1. Zr2TaC3 [P-3m1, trigonal], neutral Zr vacancy (V_Zr), 24-atom cell: DFT (PBEsol) electronic DOS in a window of about ±0.4 eV centered on the Fermi energy 0.301 states/eV per atom